Simulation summary

Within optB88-vdW, BaAsF (Cmcm) (remark: doubtful) is found to have an electronic density of states near the Fermi level (within about 0.2 eV) of 0.171 states/eV per atom.
Within optB88-vdW, Ag2GaSnSe4 (I-4) is found to have an electronic density of states near the Fermi level (within about 0.4 eV) of 0.308 states/eV per atom.
Within PBEsol, the (100) surface of CoSi (Pnma) (5.3 Å film) is found to have a work function Φ of 4.98 eV. Measurements on CoSi (P213) find a work function of 4.87 eV (polycrystal).
A (101) slab of CaNi2Cu4 (I4/mmm) (11.3 Å film) was studied in HISS, where its theoretical E_gap equals 0.00 eV.
Within r2SCAN, Pb7Se2Te5 (P-1) is found to have a cell parameter a of 4.546 Å, a b-axis length of 7.879 Å and a c-axis length of 13.65 Å.
Within r2SCAN, a neutral vacancy on the Sr sublattice (VSr) in SrMg3Ag2 (P6/mmm) (36-atom cell) is found to have a mean radial shift ⟨Δr⟩ of the defect's first neighbours (negative if inward) of 0.008 Å and a maximum atomic displacement in the host lattice of 0.077 Å.
A (010) slab of TiWNi2Si2 (P2_1/m) (5.4 Å film) was studied in HSE06 (remark: doubtful: it includes the strain energy of another functional's geometry), where its specific surface energy equals 2.79 J m⁻².
A (110) slab of aluminum monoxycarbide (Al2CO) (I-42d) (9.4 Å film) was studied in LAK, where its electron affinity χ equals 3.46 eV.
Within LDA, the (010) surface of Ti2NiAs (P21/m) (7.1 Å film) is found to have an electronic density of states near the Fermi level (within about 0.2 eV) of 1.152 states/eV per atom.
Within HSE06, a neutral vacancy on the N sublattice (VN) (site 1 of 3) in ordered In0.6Ga0.4N (Imm2) (30-atom cell, from the pure elements) (remark: doubtful: it includes the strain energy of another functional's geometry) is found to have a defect formation energy of 2.36 eV.
Within HSE12, a sheet of Hf3Zr2S8Te2 (Cm) (2 layers) is found to have a theoretical E_gap of 0.76 eV.
Within PBEsol, Ta3Au2 (I4/mmm) is found to have a lowest optical phonon frequency at Γ (imaginary shown as negative) of 95.46 cm-1.